Simulation summary

| Formula | Symmetry | Case | Functional | Remark | Result |
|---|---|---|---|---|---|
| B$_{4}$Lu$_{2}$Pd$_{5}$ | Fmmm | - | HSE | - | DOS near E$_{F}$ (about ±0.4 eV) 0.369 states/eV per atom |
| Al$_{3}$Pt$_{2}$ | P-3m1 | +1.2% uniaxial strain along [0001] | r²SCAN | - | volume 16.0 Å^3/atom |
| Li2GeSe3 | Imm2 | - | PET-OMat-S (machine-learned potential) | - | G$_{VRH}$ 10.84 GPa; VRH Young's modulus 28.83 GPa; Poisson's ratio (Voigt–Reuss–Hill average) 0.330; polycrystalline P-wave velocity 3.402 km s⁻¹; polycrystalline transverse sound velocity 1.714 km s⁻¹; Debye temperature (elastic) 197.6 K |
| Br$_{4}$CdNa$_{2}$ | Cmmm | -0.75% uniaxial strain along [001] | r²SCAN | - | onset energy of strong light absorption (abs. coeff. 10/μm) 4.697 eV; reflectivity at 589 nm 8.986 %; optical constant n at 589 nm 1.856; optical extinction coefficient at a wavelength of 589 nm 0.000; optical constant n at 193 nm 2.334; optical extinction coefficient at a wavelength of 193 nm 0.427 |
| CrFeSi$_{2}$ | Fm-3m | - | r²SCAN | - | magnetic moment per atom 0.45 Bohr magnetons per atom |
| C16H8F6O6S2 | P-1 | at 6 GPa | HSE06+D3 | - | theoretical electronic band gap 2.30 eV |
| Au$_{4}$Cu$_{3}$ | I4/mmm | - | PET-MAD-S 1.6 (machine-learned potential) | doubtful: it relaxed to a cell whose proportions differ from the given one's by over 8% | formation energy -0.02 eV per atom |
| Ge$_{3}$Ni$_{7}$Si | P-6m2 | - | GGA-PBEsol | - | volume 11.8 Å^3/atom |